Computed values

Formula; Theory; Result
silicon contacted by amorphous Co0.50Si0.50 (sample 3) with P in place of Si at site 1 of plane 3 (4 neighboring Si atoms); PET-MAD (a learned potential, unrelaxed); segregation energy E_seg from the bulk -0.269 eV
Ga for Si in plane 2 (site 1, with 2 Ge and 2 Si as neighbours) at a contact of amorphous Ti0.50(Si,Ge)0.50 on Si0.5Ge0.5, sample 9; PET-MAD (a learned potential, unrelaxed); segregation energy E_seg from the bulk -0.213 eV
W Σ5(310) grain boundary with Si at interstitial site 1; r2SCAN (our DFT code, on a learned potential's structure); grain boundary specific resistivity 1.559 fΩ m²
B for Si in the film (site 2, with 2 Ti, 3 Ge and 1 Si as neighbours) at a contact of amorphous Ti0.33(Si,Ge)0.67 on Si0.5Ge0.5, sample 3; a tunnelling model on r2SCAN (VASP, relaxed); log base 10 of the area-specific contact resistance in Ω cm² -9.03
+9.5%-strained Mg/Ag/Pt(111) surface (one Mg layer) with adsorbed oxygen; r2SCAN (VASP); "oxygen adsorption energy (θ = 1/4 ML) -4.06 eV; energy of adsorption of additional oxygen from 1/4 up to 1/2 monolayer coverage -4.44 eV; adsorption energy of oxygen on increasing the coverage from 1/2 to 1 ML -4.21 eV; frequency of the oxygen vibration normal to the surface at 1/4 ML coverage 280 cm^-1"
Σ11(332) molybdenum boundary with O on the compressed lattice site and C at both the expanded lattice site and interstitial position 3; LDA (SIESTA, unrelaxed, minimal basis); grain boundary specific resistivity 0.8663 fΩ m²
gold (111) surface with adsorbed O atoms; the mean of r2SCAN and BEEF-vdW; "oxygen adsorption energy (θ = 1/4 ML) -0.0502 eV; change in surface work function upon adsorption of 1/4 ML 0.66 eV; frequency of the oxygen vibration normal to the surface at 1/4 ML coverage 366 cm^-1; energy change on swapping the surface and subsurface layers under oxygen 0.00 eV atom⁻¹"
Σ17(410) copper grain boundary with carbon in interstice 2, carbon replacing the host atom at the spacious site and sulfur replacing the one at the compact site; PET-MAD (a learned potential); "energy of segregation per defect -1.08 eV; grain boundary excess energy -1.02 J m-2; grain boundary excess volume 1.39 angstrom"
O/Pt(111) at -0.5% strain; the mean of r2SCAN and BEEF-vdW; "oxygen adsorption energy (θ = 1/4 ML) -1.01 eV; energy of adsorption of additional oxygen from 1/4 up to 1/2 monolayer coverage -0.452 eV; adsorption energy of oxygen on increasing the coverage from 1/2 to 1 ML 0.696 eV; change in surface work function upon adsorption of 1/4 ML 0.11 eV; frequency of the oxygen vibration normal to the surface at 1/4 ML coverage 464 cm^-1; energy change on swapping the surface and subsurface layers under oxygen 0.00 eV atom⁻¹"
(10-12) ruthenium grain boundary containing an interstitial carbon impurity in cavity 3; PET-MAD (a learned potential); "energy of segregation per defect 0.133 eV; grain boundary excess volume 0.508 angstrom"
N hopping along Ge(for Si⁰)-Ge(for Si³⁺)-S(for O) at a rough Si(001)/SiO2 interface (entry 19: Si-Si 2.35 Å, Si-O-Si 140°) at +2.0% strain; PET-MAD (a learned potential); "ΔEf referenced to the same atom in the Si crystal -0.258 eV; diffusion barrier 1.93 eV"
Si hopping along O-Si⁴⁺-O in amorphous SiO2, model A (around 80: Si-O-Si 138° and 171°) at +4.0% strain; PET-MAD (a learned potential); "ΔEf referenced to the same atom in the Si crystal 4.08 eV; final-state energy relative to the initial state of the hop -0.435 eV"